Calculated properties

Q: What does r²SCAN+rVV10 give for (001)-oriented polar orthorhombic Hf0.5Zr0.5O2 (space group Pca2_1) between short-circuited nitrogen-terminated TiN(111) electrodes (8 cation planes thick, ordered alloy, rock-salt TiN strained to fit the film, abrupt single-domain model, polarization counted from cubic fluorite, with 1 O added for each outermost cation at its top interface, polarized away from the top interface) (remark: the same calculation in HSE06 missed its lab check; an electrode reconstructed; sensitive to spin)?
A: The electron barrier (interface that the polarization points away from) is 3.80 eV, the electron barrier (interface that the polarization points toward) is 4.37 eV, the hole barrier (interface that the polarization points away from) is 0.83 eV and the hole barrier (interface that the polarization points toward) is 0.26 eV.